Simulation summary

Crystal & Symmetry & Case & Functional & Remark & Result \\
\hline
amorphous InGaZnO_x (In/Ga/Zn molar ratio 10/1/1) & - & Ga atom (bonded to 5 O; 2.29 Å from the defect) at interstitial H (charge -1; as H on metal; nearest metals In at 1.8 Å, Ga at 2.3 Å, In at 2.9 Å, In at 2.9 Å and In at 3.7 Å) & HSE06 on r2SCAN geometries & such values missed their lab check; a learned potential made the glass; usually not the lowest form at this charge; the sign means little, as η is near 1 & gallium-71 quadrupolar coupling C_Q 18.0 MHz \\
amorphous In-Ga oxide (In:Ga = 1:1) & - & O atom (of a hydroxyl; neighbours Ga at 2.10 Å (which has 5 O), In at 2.19 Å (6 O), In at 2.28 Å (6 O); H at 0.975 Å; 0.98 Å from the defect) at interstitial H (charge +1; as a hydroxyl; nearest metals In at 2.5 Å, Ga at 2.7 Å, In at 2.7 Å, In at 2.8 Å and Ga at 2.9 Å) & r2SCAN with a full core hole & such values missed their lab check; a learned potential made the glass & chemical shift of the O K absorption edge onset vs. the same atom with the defect absent 2.23 eV; E$_{centroid}$(with defect) − E$_{centroid}$(without defect) for the same atom's O K-edge absorption 0.77 eV \\
parallel bilayer of MoSi2N4 in AbBcBbA AbBcBbA stacking & - & compressive normal stress of 8 GPa across the layers, letters run bottom to top, capital letters denote anions & r2SCAN+rVV10 & not checked against measurements & energy (enthalpy) relative to AbBcBbA BcCaCcB stacking 216.98 meV per unit cell; vdW gap d$_{vdW}$ (atomic plane to atomic plane) 2.997 angstrom \\
perovskite-phase KNbO$_3$ & - & (110)-oriented film under -2% biaxial strain, space group Amm2, pseudocubic axes with a ≤ b, monodomain at 0 K and constant strain & r2SCAN+rVV10 with PBEsol's Born charges and ε∞ & this method missed its lab check; the cell is polar, so this may be a frozen ferroelectric's response & out-of-plane dielectric constant between fields of ±1 MV/cm 26.7; out-of-plane ΔP at 1 MV/cm (stiffer polarity) 2.17 μC cm⁻²; energy-storage density W at 1 MV/cm normal to the film in the stiffer sense 1.07 J/cm³ \\
silylation channel of the gas-phase WO$_2$Cl$_2$ + Si$_2$Cl$_6$ reaction leading to WO$_2$(SiCl$_3$)Cl + SiCl$_4$ & - & - & transition-state theory with Eckart tunneling on r2SCAN-D4//ωB97X-D3(BJ) & not checked against measurements & log10 of the bimolecular rate constant in cm³/(molecule·s) at 100 °C (high-pressure limit) -48.9; log10 of the bimolecular rate constant in cm³/(molecule·s) at 200 °C (high-pressure limit) -42.0; log10 of the bimolecular rate constant in cm³/(molecule·s) at 300 °C (high-pressure limit) -37.4; log10 of the bimolecular rate constant in cm³/(molecule·s) at 400 °C (high-pressure limit) -34.2 \\
orthorhombic Al$_3$Ni & No. 62 & rearranged defect that replaces one Al with O & r2SCAN + defect scattering theory & not checked against measurements & orientationally averaged specific residual resistivity (dilute limit) 50.0 μΩ cm per at.%; dilute-limit defect resistivity per at.% for current along a 52.4 μΩ cm per at.%; specific residual resistivity along the b axis (dilute limit) 39.8 μΩ cm per at.%; residual resistivity increase per at.% of defects along [001], dilute limit 57.7 μΩ cm per at.% \\
clean GaN(10-10) & - & F atom (bonded to N of the surface) of reacted SF6 (split into F3S (on N), F (on N) and 2 × F (on Ga)), surface concentration Γ = 1.01 nm⁻² & HSE06 ΔSCF on r2SCAN+rVV10 geometries & not checked against measurements; other products may be lower; less sure, as electrons probably drifted into a level that the hole pulls down & ΔBE(F 1s) vs. F bonded to S in SF$_6$(g) -4.26 eV \\
MoCl$_3$* → MoCl$_2$* + Cl* on Si-terminated Mo$_3$Si(110) with 17.7 Si/nm² preadsorbed & - & slab cell with a surface area of 1.35 nm² & rev-vdW-DF2 & this method missed its lab check on clean surfaces' barriers; the surface itself rearranges; the search may have missed a lower arrangement of the layer; the clean surface's value is doubtful & difference in gas-referenced transition-state energy between the covered and clean surfaces (covered − clean) 0.38 eV \\